Relaxed structures from a DFT study of a Ga dangling bond (backed by three N) near the interface of HfO2 on GaN(0001)

They can include metastable forms and reference structures, such as a clean host or a free molecule. Learned potentials proposed many of the starting structures, and made any amorphous part.

A reaction's end (Ga75H6Hf36N75O74), relaxed in r2SCAN:
266
Lattice="11.4785 0 0 -0.4415 11.47 0 0.3635 -0.1144 23.3649" pbc="T T T"
N 6.722 0.415 0.089
N 8.949 2.596 0.068
N 5.784 3.359 0.074
N 2.569 3.965 0.109
N 10.984 4.72 0.136
N 4.895 6.366 0.108
N 1.838 7.019 0.123
N 10.252 7.87 0.098
N 0.998 10.249 0.104
N 0.571 1.58 0.175
N 6.999 8.629 0.199
N 4.168 9.338 0.212
N 8.015 5.63 0.262
N 9.33 10.921 0.323
N 3.674 0.969 0.362
Ga 4.375 4.556 0.714
Ga 0.563 8.424 0.69
Ga 8.815 9.073 0.716
Ga 8.486 0.84 0.779
Ga 10.735 2.906 0.803
Ga 7.55 3.781 0.774
Ga 1.269 5.259 0.788
Ga 9.841 6.103 0.817
Ga 5.844 10.073 0.837
Ga 2.801 10.587 0.756
Ga 5.395 1.614 0.878
Ga 2.251 2.192 0.887
Ga 6.634 6.854 0.932
Ga 3.554 7.593 0.879
Ga -0.335 11.376 0.983
N 8.479 0.76 2.748
N 7.585 3.81 2.745
N 4.457 4.567 2.713
N 0.527 8.387 2.695
N 8.892 9.132 2.717
N 5.389 1.536 2.806
N 2.281 2.251 2.823
N 10.688 2.997 2.773
N 1.372 5.311 2.75
N 9.788 6.095 2.77
N 6.675 6.851 2.837
N 3.592 7.613 2.807
N 5.837 9.971 2.792
N 2.744 10.661 2.75
N -0.364 11.41 2.877
Ga 6.723 0.266 3.424
Ga 3.62 0.972 3.404
Ga 8.914 2.533 3.4
Ga 5.808 3.33 3.393
Ga 2.71 4.053 3.396
Ga 11.099 4.794 3.395
Ga 8.029 5.584 3.415
Ga 4.901 6.327 3.421
Ga 1.812 7.097 3.386
Ga 10.238 7.891 3.367
Ga 7.141 8.66 3.402
Ga 4.07 9.412 3.397
Ga 0.998 10.135 3.41
Ga 9.319 10.909 3.403
Ga 0.516 1.746 3.452
N 5.823 3.307 5.348
N 1.84 7.102 5.348
N 10.238 7.881 5.34
N 6.717 0.234 5.367
N 3.621 0.986 5.355
N 0.519 1.761 5.391
N 8.917 2.53 5.364
N 2.728 4.06 5.357
N 11.115 4.809 5.356
N 8.024 5.59 5.365
N 4.933 6.349 5.369
N 7.15 8.644 5.36
N 4.069 9.4 5.358
N 0.979 10.159 5.362
N 9.343 10.927 5.358
Ga 8.477 0.742 5.999
Ga 5.39 1.509 5.968
Ga 2.297 2.265 5.978
Ga 10.68 3.038 6.023
Ga 7.591 3.805 5.992
Ga 4.495 4.571 5.991
Ga 1.396 5.326 5.997
Ga 9.797 6.091 5.978
Ga 6.699 6.869 6.005
Ga 3.605 7.622 5.994
Ga 0.525 8.379 5.985
Ga 8.911 9.147 6.003
Ga 5.83 9.915 6.001
Ga 2.746 10.671 5.992
Ga 11.12 11.435 5.977
N 11.572 -0.014 7.928
N 8.478 0.736 7.949
N 5.405 1.494 7.91
N 2.306 2.269 7.925
N 7.602 3.806 7.945
N 4.514 4.575 7.938
N 9.794 6.075 7.931
N 0.535 8.383 7.934
N 2.748 10.675 7.941
N 10.695 3.042 7.996
N 1.402 5.328 7.965
N 6.705 6.881 7.972
N 3.612 7.621 7.957
N 8.926 9.156 7.964
N 5.835 9.905 7.956
Ga 3.642 0.999 8.543
Ga 5.828 3.272 8.537
Ga 2.752 4.048 8.544
Ga 0.968 10.179 8.55
Ga 6.71 0.215 8.585
Ga 0.558 1.751 8.59
Ga 8.912 2.514 8.573
Ga 11.115 4.843 8.629
Ga 8.027 5.6 8.584
Ga 4.938 6.357 8.604
Ga 1.85 7.115 8.591
Ga 10.249 7.852 8.551
Ga 7.165 8.663 8.642
Ga 4.072 9.405 8.595
Ga 9.38 10.952 8.584
N 6.715 0.198 10.533
N 3.665 1.008 10.469
N 8.911 2.505 10.541
N 5.835 3.253 10.466
N 2.79 4.039 10.482
N 8.004 5.603 10.541
N 10.278 7.805 10.468
N 0.96 10.192 10.487
N 9.404 10.993 10.536
N 0.591 1.767 10.566
N 11.124 4.853 10.646
N 4.925 6.366 10.579
N 1.836 7.107 10.569
N 7.21 8.694 10.626
N 4.066 9.41 10.551
Ga 8.457 0.695 11.141
Ga 2.392 2.27 11.136
Ga 10.696 3.028 11.07
Ga 7.566 3.801 11.051
Ga 4.551 4.532 11.122
Ga 1.487 5.278 11.127
Ga 0.505 8.435 11.098
Ga 9.062 9.169 11.141
Ga 2.735 10.711 11.088
Ga 11.606 -0.021 11.243
Ga 5.417 1.49 11.176
Ga 6.707 6.913 11.187
Ga 3.587 7.653 11.191
Ga 9.732 6.13 11.29
Ga 5.806 9.937 11.296
H 10.001 9.253 12.46
O 10.615 2.833 12.927
O 7.528 3.761 12.92
O 2.045 5.256 12.948
O 2.49 11.044 12.863
O 8.287 0.733 13.044
O 5.386 1.272 12.983
O 2.506 2.408 13.031
O 4.803 4.23 12.95
O 6.421 6.988 13.04
O 0.685 8.625 12.973
O 0.32 0.089 13.12
O 9.271 6.399 13.066
O 3.34 7.85 13.067
O 5.527 9.911 13.14
H 9.088 9.628 13.263
O 8.09 9.691 13.386
H 7.77 8.79 13.56
Hf 8.819 2.526 13.893
Hf 1.506 7.029 13.899
Hf 0.695 1.928 13.988
Hf 6.414 5.136 14.109
Hf 3.932 0.808 14.185
Hf 5.025 8.066 14.227
Hf 3.329 4.333 14.333
Hf 1.229 10.192 14.338
O 4.67 6.045 14.609
Hf 6.897 11.119 14.57
O 11.413 5.96 14.677
Hf 9.414 6.22 15.024
O 8.955 4.144 15.062
O 6.582 9.034 15.148
O 1.89 0.8 15.15
O 1.48 3.401 15.219
O 3.093 10.417 15.155
O 10.447 1.849 15.358
O 2.395 5.907 15.431
O 7.731 1.732 15.482
O 3.977 2.532 15.455
O 1.396 8.279 15.483
O 5.562 0.374 15.579
O 7.417 6.332 15.582
O 6.018 4.106 15.781
O 11.289 10.182 15.778
O 8.48 10.755 15.912
O 9.643 7.972 16.217
O 4.201 8.362 16.182
Hf 0.671 4.944 16.328
Hf 10.679 0.192 16.68
Hf 6 2.219 16.705
Hf 7.763 8.884 16.714
Hf 9.353 3.157 16.906
O 9.97 5.285 16.869
Hf 4.185 10.38 16.878
Hf 2.509 2.215 17.039
Hf 2.92 7.096 17.049
Hf -0.038 8.607 17.173
O 4.629 5.851 17.322
O 6.198 10.171 17.257
O 2.399 4.369 17.383
Hf 6.66 5.466 17.432
O 0.826 1.207 17.541
O 0.691 6.597 17.516
O 7.526 3.456 17.588
O 11.362 3.6 17.604
O 3.536 0.519 17.696
O 6.872 7.5 17.936
O 2 8.897 17.894
O 9.778 1.453 18.042
O 4.409 2.833 18.095
O 10.611 10.219 18.191
O 6.109 0.956 18.384
O 8.185 9.583 18.701
Hf 3.816 4.716 18.809
O 8.408 5.801 18.824
Hf 10.385 5.64 18.866
O 4.373 9.905 18.902
O 3.047 6.716 19.102
O 10.395 7.672 19.121
Hf 11.519 2.268 19.193
Hf 6.362 10.591 19.23
O 2.126 2.713 19.32
O 5.856 4.852 19.258
Hf 4.312 1.145 19.623
O 10.066 3.733 19.639
Hf 7.912 7.589 19.729
Hf 2.816 8.957 19.733
Hf 9.629 10.491 19.963
O 11.382 0.578 20.311
O 2.308 10.75 20.36
O 8.35 0.19 20.459
O 6.422 8.919 20.451
O 5.524 2.524 20.701
O 1.335 5.118 20.717
O 5.691 0.083 20.788
O 1.322 7.907 20.85
O 3.882 4.709 20.962
O 9.021 8.761 21.024
O 10.046 5.914 21.075
O 3.977 7.943 21.132
Hf 6.141 4.423 21.169
O 6.886 6.463 21.18
O 2.946 1.501 21.345
O 11.664 2.852 21.293
O 7.922 3.437 21.27
Hf 10.82 7.846 21.309
O 11.15 9.882 21.253
Hf 2.129 3.351 21.439
Hf 2.616 6.443 21.396
Hf 7.077 1.371 21.52
Hf 1.416 -0.027 21.628
Hf 9.983 3.934 21.669
Hf 5.761 8.022 22.065
H 8.275 5.752 22.635
H 3.997 0.959 22.709
H 9.797 10.806 22.677

A reaction's end (Ga75H6Hf36N75O74), relaxed in r2SCAN:
266
Lattice="11.4785 0 0 -0.4415 11.47 0 0.3635 -0.1144 23.3649" pbc="T T T"
N 6.716 0.421 0.084
N 8.942 2.601 0.068
N 5.776 3.377 0.068
N 2.559 3.976 0.109
N 10.973 4.726 0.134
N 4.884 6.382 0.126
N 1.83 7.024 0.132
N 10.249 7.873 0.107
N 0.994 10.255 0.112
N 0.565 1.591 0.174
N 6.997 8.638 0.214
N 4.159 9.347 0.218
N 8.004 5.64 0.274
N 9.325 10.927 0.326
N 3.665 0.979 0.365
Ga 4.364 4.568 0.714
Ga 0.554 8.43 0.701
Ga 8.815 9.077 0.721
Ga 8.481 0.847 0.78
Ga 10.725 2.915 0.803
Ga 7.547 3.79 0.772
Ga 1.254 5.265 0.791
Ga 9.832 6.108 0.821
Ga 5.837 10.083 0.843
Ga 2.792 10.598 0.765
Ga 5.389 1.628 0.865
Ga 2.24 2.203 0.89
Ga 6.628 6.86 0.947
Ga 3.54 7.604 0.89
Ga -0.341 11.387 0.981
N 8.463 0.768 2.749
N 7.569 3.821 2.748
N 4.436 4.577 2.714
N 0.507 8.398 2.708
N 8.877 9.141 2.725
N 5.373 1.547 2.799
N 2.261 2.263 2.826
N 10.671 3.01 2.779
N 1.349 5.323 2.759
N 9.772 6.106 2.778
N 3.567 7.625 2.817
N 5.819 9.981 2.798
N 2.722 10.672 2.759
N 6.658 6.86 2.851
N -0.382 11.42 2.88
Ga 6.706 0.28 3.422
Ga 3.602 0.985 3.401
Ga 8.897 2.542 3.402
Ga 5.79 3.341 3.387
Ga 2.687 4.065 3.396
Ga 11.077 4.807 3.408
Ga 8.016 5.593 3.424
Ga 4.878 6.338 3.421
Ga 1.786 7.11 3.4
Ga 10.218 7.9 3.38
Ga 7.125 8.672 3.409
Ga 4.048 9.423 3.399
Ga 0.974 10.144 3.423
Ga 9.302 10.917 3.409
Ga 0.496 1.755 3.455
N 5.797 3.32 5.344
N 6.695 0.25 5.365
N 3.593 0.998 5.354
N 0.488 1.771 5.397
N 8.893 2.538 5.368
N 2.695 4.074 5.358
N 11.08 4.829 5.376
N 8.007 5.603 5.378
N 4.898 6.362 5.369
N 1.799 7.121 5.367
N 10.206 7.895 5.357
N 7.124 8.657 5.369
N 4.035 9.412 5.357
N 0.942 10.165 5.38
N 9.316 10.934 5.368
Ga 11.528 -0.022 5.992
Ga 8.454 0.751 6.006
Ga 5.363 1.522 5.962
Ga 2.267 2.278 5.976
Ga 10.653 3.054 6.03
Ga 7.566 3.815 5.988
Ga 4.464 4.58 5.984
Ga 1.366 5.339 6.008
Ga 9.771 6.117 6.016
Ga 6.667 6.876 5.996
Ga 3.57 7.636 5.994
Ga 0.48 8.39 6.023
Ga 8.884 9.159 6.023
Ga 5.796 9.931 5.988
Ga 2.712 10.683 5.989
N 11.527 0 7.947
N 5.373 1.507 7.903
N 2.268 2.282 7.922
N 7.575 3.816 7.938
N 4.475 4.582 7.927
N 5.783 9.925 7.936
N 2.702 10.687 7.936
N 8.456 0.744 7.962
N 10.664 3.066 8.004
N 1.366 5.343 7.977
N 9.763 6.122 7.99
N 6.658 6.879 7.957
N 3.562 7.636 7.957
N 0.465 8.394 7.99
N 8.878 9.171 7.994
Ga 3.606 1.011 8.527
Ga 5.797 3.288 8.524
Ga 2.717 4.059 8.546
Ga 6.679 0.226 8.573
Ga 0.524 1.768 8.596
Ga 8.885 2.529 8.574
Ga 11.082 4.864 8.649
Ga 7.985 5.607 8.585
Ga 4.888 6.363 8.588
Ga 1.804 7.129 8.608
Ga 7.094 8.667 8.604
Ga 4.025 9.42 8.586
Ga 0.929 10.197 8.564
Ga 9.344 10.957 8.622
Ga 10.178 7.897 8.669
N 3.629 1.017 10.448
N 5.806 3.27 10.447
N 6.691 0.206 10.518
N 8.891 2.521 10.538
N 2.754 4.05 10.481
N 7.955 5.604 10.535
N 4.006 9.425 10.541
N 0.922 10.214 10.497
N 0.558 1.782 10.571
N 4.858 6.365 10.556
N 1.776 7.126 10.588
N 7.069 8.681 10.552
N 9.368 10.981 10.6
N 11.086 4.887 10.668
N 10.148 7.918 10.675
Ga 8.424 0.727 11.148
Ga 5.384 1.506 11.129
Ga 2.369 2.28 11.132
Ga 10.67 3.05 11.085
Ga 7.534 3.797 11.06
Ga 4.518 4.537 11.124
Ga 1.461 5.288 11.15
Ga 6.635 6.901 11.143
Ga 0.468 8.469 11.134
Ga 2.695 10.733 11.086
Ga 3.546 7.665 11.184
Ga 8.807 9.237 11.219
Ga 11.581 0 11.263
Ga 9.661 6.124 11.337
Ga 5.74 9.948 11.262
O 5.377 1.304 12.922
O 10.634 2.827 12.935
O 7.527 3.688 12.923
O 4.845 4.259 12.941
O 2.089 5.263 12.949
O 2.528 11.03 12.872
O 8.294 0.738 13.046
O 2.532 2.4 13.014
O 6.414 6.954 12.992
O 0.702 8.647 12.988
O 8.33 9.583 13.016
O 0.349 0.072 13.129
O 9.143 6.198 13.103
O 3.377 7.848 13.067
O 5.57 9.905 13.123
H 7.989 8.737 13.343
H 10.096 8.167 13.81
Hf 8.855 2.517 13.932
Hf 1.55 7.035 13.903
Hf 0.728 1.916 13.984
Hf 6.514 5.137 14.09
Hf 3.997 0.805 14.167
Hf 5.073 8.026 14.216
Hf 3.392 4.335 14.34
Hf 1.282 10.197 14.368
Hf 7.02 10.924 14.427
H 10.032 8.52 14.463
O 4.74 6.039 14.627
O 11.442 5.975 14.664
O 6.765 8.935 15.015
O 1.935 0.793 15.148
O 8.973 4.167 15.056
Hf 9.457 6.221 15.06
O 1.536 3.394 15.192
O 3.159 10.426 15.159
O 10.511 1.819 15.344
O 4.034 2.511 15.447
O 2.439 5.901 15.424
O 5.708 0.357 15.491
O 1.476 8.273 15.489
O 7.887 1.821 15.619
O 7.457 6.357 15.619
O 6.074 4.098 15.753
O -0.142 10.143 15.806
O 8.541 10.667 15.842
O 4.284 8.368 16.167
Hf 0.705 4.914 16.316
O 9.672 7.908 16.425
Hf 10.695 0.162 16.663
Hf 6.063 2.206 16.671
Hf 7.785 8.799 16.718
Hf 9.333 3.12 16.915
O 10.014 5.245 16.869
Hf 4.274 10.41 16.851
Hf 2.53 2.19 17.018
Hf 2.967 7.108 17.03
Hf 0.009 8.595 17.24
O 6.264 10.12 17.21
O 4.641 5.822 17.302
O 2.429 4.334 17.364
Hf 6.667 5.458 17.433
O 0.862 1.155 17.539
O 11.41 3.528 17.541
O 0.734 6.565 17.502
O 7.528 3.478 17.637
O 3.578 0.507 17.671
O 2.032 8.874 17.907
O 9.8 1.418 18.038
O 6.83 7.49 17.971
O 4.447 2.819 18.093
O 10.634 10.218 18.207
O 6.125 0.902 18.328
O 8.213 9.543 18.703
Hf 3.828 4.7 18.8
O 8.452 5.849 18.805
Hf 10.424 5.664 18.851
O 4.419 9.876 18.865
O 3.079 6.705 19.088
Hf 11.544 2.249 19.163
O 10.553 7.68 19.155
Hf 6.395 10.565 19.202
O 2.147 2.704 19.311
O 5.867 4.87 19.267
Hf 4.337 1.146 19.599
O 10.101 3.744 19.593
Hf 2.865 8.942 19.73
Hf 7.891 7.58 19.758
Hf 9.655 10.474 19.964
O 11.409 0.568 20.311
O 8.371 0.173 20.444
O 2.339 10.734 20.353
O 6.434 8.931 20.477
O 5.558 2.509 20.677
O 1.352 5.123 20.722
O 5.718 0.073 20.752
O 1.373 7.915 20.873
O 3.896 4.684 20.961
O 9.049 8.729 21.013
O 10.057 5.91 21.068
O 4.008 7.919 21.128
Hf 6.149 4.408 21.168
O 6.885 6.457 21.204
O 2.966 1.495 21.335
O 11.672 2.853 21.271
O 7.941 3.43 21.256
Hf 10.862 7.835 21.307
O 11.165 9.873 21.265
Hf 2.137 3.342 21.429
Hf 2.64 6.434 21.412
Hf 7.1 1.35 21.502
Hf 1.441 -0.042 21.617
Hf 9.995 3.934 21.637
Hf 5.765 8.026 22.089
H 8.269 5.759 22.646
H 3.98 0.968 22.71
H 9.793 10.813 22.679

A reaction's end (Ga75H6Hf36N75O74), relaxed in r2SCAN:
266
Lattice="11.4785 0 0 -0.4415 11.47 0 0.3635 -0.1144 23.3649" pbc="T T T"
N 6.722 0.411 0.095
N 8.947 2.585 0.071
N 5.782 3.355 0.071
N 2.57 3.961 0.104
N 10.976 4.714 0.15
N 4.89 6.364 0.105
N 1.832 7.017 0.113
N 10.251 7.863 0.105
N 0.994 10.241 0.116
N 0.563 1.564 0.188
N 6.995 8.624 0.201
N 4.164 9.335 0.211
N 8.01 5.624 0.267
N 9.325 10.912 0.332
N 3.666 0.964 0.358
Ga 4.372 4.552 0.708
Ga 0.558 8.42 0.697
Ga 8.811 9.064 0.715
Ga 8.484 0.831 0.787
Ga 10.734 2.894 0.811
Ga 7.547 3.774 0.773
Ga 1.264 5.254 0.778
Ga 9.835 6.101 0.824
Ga 5.838 10.069 0.836
Ga 2.795 10.582 0.757
Ga 5.388 1.609 0.871
Ga 2.242 2.188 0.883
Ga 6.627 6.847 0.931
Ga 3.548 7.591 0.871
Ga -0.341 11.363 0.993
N 7.573 3.8 2.744
N 4.442 4.559 2.706
N 1.357 5.305 2.744
N 0.513 8.38 2.701
N 8.879 9.123 2.718
N 8.468 0.751 2.752
N 5.374 1.529 2.801
N 2.264 2.244 2.821
N 10.675 2.989 2.78
N 9.776 6.089 2.775
N 6.66 6.842 2.836
N 3.574 7.607 2.8
N 5.823 9.964 2.792
N 2.727 10.656 2.751
N -0.379 11.4 2.887
Ga 6.709 0.263 3.419
Ga 3.604 0.966 3.399
Ga 8.9 2.524 3.404
Ga 5.793 3.324 3.385
Ga 2.693 4.046 3.389
Ga 11.086 4.788 3.395
Ga 8.017 5.575 3.412
Ga 4.882 6.32 3.411
Ga 1.796 7.09 3.386
Ga 10.223 7.884 3.371
Ga 7.127 8.652 3.398
Ga 4.052 9.404 3.388
Ga 0.982 10.126 3.417
Ga 9.304 10.898 3.407
Ga 0.502 1.734 3.455
N 5.8 3.301 5.34
N 1.813 7.097 5.349
N 10.215 7.873 5.343
N 4.037 9.391 5.346
N 6.699 0.232 5.362
N 3.597 0.979 5.35
N 0.494 1.746 5.396
N 8.897 2.516 5.367
N 2.701 4.051 5.351
N 11.093 4.802 5.359
N 8.008 5.578 5.361
N 4.901 6.34 5.357
N 7.125 8.635 5.356
N 0.95 10.149 5.372
N 9.319 10.914 5.361
Ga 8.459 0.727 6.005
Ga 5.365 1.504 5.958
Ga 2.271 2.258 5.973
Ga 10.658 3.03 6.021
Ga 7.569 3.794 5.984
Ga 4.468 4.561 5.981
Ga 1.375 5.32 5.997
Ga 9.777 6.086 5.983
Ga 6.67 6.851 5.981
Ga 3.578 7.616 5.988
Ga 0.498 8.369 5.996
Ga 8.887 9.136 6.003
Ga 5.797 9.912 5.974
Ga 2.718 10.664 5.986
Ga 11.088 11.422 5.99
N 11.523 -0.032 7.95
N 5.372 1.49 7.898
N 2.269 2.26 7.919
N 7.577 3.791 7.935
N 4.478 4.562 7.925
N 9.771 6.076 7.942
N 6.663 6.85 7.937
N 5.783 9.909 7.918
N 2.708 10.67 7.934
N 8.462 0.714 7.962
N 10.668 3.035 7.993
N 1.377 5.325 7.967
N 3.576 7.618 7.953
N 0.497 8.374 7.951
N 8.885 9.137 7.966
Ga 3.608 0.993 8.529
Ga 5.799 3.268 8.523
Ga 2.72 4.037 8.542
Ga 6.676 0.209 8.561
Ga 0.524 1.739 8.586
Ga 8.888 2.503 8.567
Ga 11.092 4.834 8.626
Ga 7.998 5.589 8.566
Ga 4.897 6.343 8.588
Ga 1.82 7.111 8.601
Ga 10.211 7.851 8.582
Ga 7.094 8.643 8.566
Ga 4.032 9.404 8.587
Ga 0.936 10.172 8.555
Ga 9.339 10.912 8.627
N 5.807 3.253 10.45
N 6.68 0.2 10.499
N 3.625 1.004 10.451
N 8.89 2.491 10.533
N 2.754 4.027 10.48
N 7.976 5.595 10.518
N 10.22 7.832 10.521
N 7.057 8.659 10.5
N 4.014 9.418 10.545
N 0.925 10.191 10.493
N 0.55 1.746 10.563
N 11.105 4.844 10.637
N 4.867 6.346 10.559
N 1.801 7.112 10.59
N 9.345 10.897 10.629
Ga 7.54 3.792 11.036
Ga 8.412 0.689 11.14
Ga 5.38 1.489 11.139
Ga 2.356 2.26 11.133
Ga 10.671 3.021 11.067
Ga 4.516 4.519 11.121
Ga 1.464 5.274 11.135
Ga 6.652 6.888 11.134
Ga 0.466 8.439 11.108
Ga 8.845 9.063 11.14
Ga 2.696 10.719 11.092
Ga 11.57 -0.033 11.24
Ga 3.566 7.657 11.197
Ga 5.763 9.941 11.242
Ga 9.707 6.103 11.287
H 8.739 8.531 12.604
O 5.313 1.29 12.934
O 10.612 2.818 12.925
O 7.512 3.758 12.905
O 4.796 4.233 12.946
O 2.061 5.284 12.946
O 2.454 11.059 12.868
O 8.178 0.813 13.016
O 2.468 2.413 13.019
O 6.419 6.933 12.982
O 0.6 8.642 12.988
O 0.236 0.068 13.138
O 9.297 6.203 13.072
O 3.398 7.901 13.083
O 5.707 9.914 13.099
H 8.979 9.489 13.354
H 9.798 10.834 13.617
Hf 8.813 2.562 13.881
Hf 1.539 7.069 13.881
O 9.026 10.301 13.93
Hf 0.697 1.949 14.014
Hf 6.432 5.135 14.103
Hf 3.941 0.82 14.193
Hf 5.167 8.095 14.182
Hf 3.349 4.362 14.339
Hf 1.245 10.201 14.367
O 4.703 6.059 14.605
Hf 7.043 11.133 14.62
O 11.447 6.02 14.695
Hf 9.433 6.221 15.019
O 6.835 9.076 15.031
O 1.89 0.803 15.144
O 8.969 4.151 15.073
O 1.47 3.428 15.215
O 3.116 10.437 15.153
O 10.467 1.84 15.383
O 3.98 2.54 15.439
O 2.42 5.947 15.416
O 7.781 1.736 15.483
O 1.436 8.319 15.465
O 5.622 0.364 15.571
O 7.431 6.339 15.569
O 6.045 4.094 15.779
O 11.316 10.212 15.815
O 4.309 8.377 16.116
O 9.7 7.983 16.244
O 8.436 10.856 16.246
Hf 0.706 4.991 16.334
Hf 6.037 2.211 16.705
Hf 7.827 8.887 16.733
Hf 10.709 0.206 16.756
Hf 9.396 3.17 16.911
O 9.999 5.306 16.862
Hf 4.198 10.381 16.881
Hf 3.011 7.122 17.014
Hf 2.547 2.243 17.051
Hf -0.001 8.615 17.176
O 2.46 4.388 17.338
O 4.681 5.867 17.314
O 6.168 10.052 17.275
Hf 6.704 5.46 17.428
O 0.754 6.64 17.514
O 0.867 1.25 17.576
O 7.565 3.45 17.584
O 3.564 0.542 17.686
O 11.397 3.672 17.656
O 2.126 8.936 17.836
O 6.936 7.483 17.938
O 9.836 1.511 18.091
O 4.452 2.835 18.084
O 10.673 10.216 18.24
O 6.16 0.936 18.367
O 8.22 9.564 18.739
Hf 3.849 4.722 18.798
O 8.44 5.777 18.839
Hf 10.414 5.622 18.881
O 4.372 10.018 18.945
O 3.088 6.729 19.077
O 10.422 7.655 19.138
Hf 11.551 2.297 19.221
Hf 6.401 10.581 19.226
O 2.166 2.792 19.316
O 5.883 4.846 19.251
Hf 4.357 1.093 19.621
O 10.087 3.735 19.677
Hf 7.947 7.573 19.742
Hf 2.842 8.97 19.723
Hf 9.653 10.488 19.992
O 11.4 0.593 20.333
O 6.435 8.903 20.44
O 2.298 10.744 20.366
O 8.381 0.19 20.468
O 5.547 2.51 20.693
O 1.333 5.148 20.727
O 5.739 0.075 20.801
O 1.344 7.928 20.823
O 3.897 4.727 20.952
O 9.042 8.749 21.047
O 10.05 5.917 21.093
O 3.992 7.958 21.121
Hf 6.161 4.412 21.163
O 6.897 6.454 21.187
O 2.956 1.499 21.325
O 0.231 2.871 21.314
O 7.939 3.441 21.28
Hf 10.843 7.842 21.314
O 11.16 9.884 21.281
Hf 2.176 3.367 21.413
Hf 2.627 6.46 21.387
Hf 7.109 1.372 21.529
Hf 1.422 -0.018 21.642
Hf 10.006 3.939 21.694
Hf 5.773 8.017 22.06
H 8.273 5.745 22.64
H 3.991 0.955 22.704
H 9.798 10.802 22.686
